Compound & Case & Functional & Remark & Number of contacts from film Zr to electrode Pt, normalized by interface area [per nm²] & Shortest contact distance between film Zr and electrode Pt atoms [Å] & Average length of interfacial contacts between Zr atoms of the film and Pt atoms of the electrode [Å] \\
\hline
short-circuited Pt(111)/Hf₀.₅Zr₀.₅O₂(111)/Pt(111) capacitor with the film in the ferroelectric Pca2_1 phase & 6 cation planes thick, ordered alloy, fcc Pt strained to fit the film, abrupt single-domain model, polarization counted from cubic fluorite, with Y in place of all the outermost cations and 1/2 O removed for each outermost cation at its top interface, polarized away from the top interface, at the interface that the polarization points toward & r2SCAN+rVV10 & not checked against measurements & 13.3 & 2.90 & 3.29 \\